crystal, space group, functional, remark, highest Γ-point phonon frequency [cm-1]
BaMgPF, "P4/nmm, tetragonal", r2SCAN, without LO-TO splitting, 375